Simulation summary

We ran DFT (r2SCAN) on CsCu3Se2 (C2/m) and found that its V/N is 22 Å3/atom.
When tetragonal Cs2AgCuTe4 (I-4m2) is calculated with DFT (r2SCAN), the V/N is 35 Å3/atom.
We ran r2SCAN+rVV10 on tetragonal Rb2PdSe2S4 (P4_2/m) and found that its V/N is 27 Å3/atom.
When Hf2SnS6 (P-3m1) is calculated with r2SCAN+rVV10, the V/N is 23 Å3/atom.